First-principles data

VPt4S3Se7 in Cm, sheet, 2 layers; r2SCAN (remark: doubtful); E$_{vac}$ − E$_{VBM}$: 5.24 eV
CdSiP$_{2}$ (110) in I$\bar{4}$2d, 18.0 Å film; r2SCAN; E$_{vac}$ − E$_{VBM}$: 5.69 eV